First-principles data

HSE06 gives a complex of Ti at the Hf position and an O vacancy in HfO2 [Pca2_1] (charge -2, spin 1, on the O site with 4 Hf at a mean 2.18 Å, about C1 symmetry, nucleus: Hf with 6 O at 2.06 to 2.32 Å, 3.32 Å from the atom with the most spin) (remark: hardly checked against measurements for such a metal; the electron may be partly the host's own; the isotropic part lacks core polarization) a ¹⁷⁷Hf isotropic hyperfine parameter a_iso of -5.05 MHz and a dipolar ¹⁷⁷Hf hyperfine coupling constant T (A∥ = a_iso + 2T) of 0.35 MHz.
HSE06 predicts that a complex of Al at the Hf position and Sc at the Hf position in ZrHfO4 [Pc] (polar orthorhombic phase, Hf and Zr in alternate (001) planes, charge -1, spin 1/2, about C1 symmetry, nucleus: Hf with 7 O at 2.03 to 2.31 Å, 4.81 Å from the atom with the most spin) (remark: this charge is never the stable one; the isotropic part lacks core polarization) has a ¹⁷⁷Hf isotropic hyperfine parameter a_iso of 2.60 MHz and a dipolar ¹⁷⁷Hf hyperfine coupling constant T (A∥ = a_iso + 2T) of 0.47 MHz.
HSE06 predicts that a complex of P at the Si position and a Si vacancy in zircon-type HfSiO4 (charge 0, spin 1/2, about C1 symmetry, nucleus: Hf with 8 O at 1.94 to 2.39 Å, 4.29 Å from the atom with the most spin) (remark: the isotropic part lacks core polarization) has a ¹⁷⁷Hf isotropic hyperfine parameter a_iso of 6.08 MHz and a dipolar ¹⁷⁷Hf hyperfine coupling constant T (A∥ = a_iso + 2T) of 0.60 MHz.
DD-PBE0 on HSE06 geometries predicts that a complex of Hf at the Y position and an O vacancy in C-type Y2O3 (charge 0, spin 1/2, on the Y site with 6 O at a mean 2.28 Å, about C1 symmetry, nucleus: Hf with 5 O at 2.06 to 2.23 Å, part of the defect, 4.1 Å from the atom with the most spin) (remark: hardly checked against measurements for such a metal; the isotropic part lacks core polarization) has a ¹⁷⁷Hf isotropic hyperfine parameter a_iso of 55.2 MHz and a dipolar ¹⁷⁷Hf hyperfine coupling constant T (A∥ = a_iso + 2T) of 1.94 MHz.
DD-PBE0 on HSE06 geometries predicts that a complex of Hf at the Al position and a N vacancy in AlN (charge +1, spin 1/2, about Cs symmetry, nucleus: Hf with 4 N at 2.04 to 2.88 Å, part of the defect and with the most spin) (remark: hardly checked against measurements for such a metal; the orbital term is left out, and may be large; the isotropic part lacks core polarization) has a ¹⁷⁷Hf isotropic hyperfine parameter a_iso of 27.5 MHz and a dipolar ¹⁷⁷Hf hyperfine coupling constant T (A∥ = a_iso + 2T) of 27.5 MHz.